Simulation summary

Within optB88-vdW//rev-vdW-DF2, the splitting of surface-bound HCOOH into surface-bound HCOO and one hydrogen adatom on rhodium (211) precovered with methylcyclopentadienyl at an areal density of 1.7 nm⁻² (lateral cell area: 1.78 nm²) (remark: the same calculation in rev-vdW-DF2 missed its lab check on clean surfaces' barriers; the layer has a lower arrangement that the search missed; any barrier to entering the layer is left out) is found to have an energy of the transition state relative to the gas-phase reactant of -0.83 eV. Within rev-vdW-DF2, cleavage of a bond to H in BH2N(C(CH3)(NCH3))(CH3)* forming BHN(C(CH3)(NCH3))(CH3)* and H* on ruthenium (10-11) (remark: this method missed its lab check) is found to have an energy of the transition state relative to the gas-phase reactant of -3.61 eV. HCHO* → HCO* + H* on Mo(110) precovered with 6.2 I/nm² (lateral cell area: 1.12 nm²) was studied in RPBE//rev-vdW-DF2 (remark: any barrier to entering the layer is left out), where its energy of the transition state relative to the gas-phase reactant equals 0.05 eV. Within RPBE//rev-vdW-DF2, the reaction IrCp(CO)2* → Ir(cyclo[CCHCHCHCH])(CO)2* + H* on Ir(111) precovered with 5.0 O per nm² (lateral cell area: 1.61 nm²) is found to have an energy of the transition state relative to the gas-phase reactant of 0.12 eV and an energy of the transition state less that on the clean surface, both relative to the gas of 0.80 eV.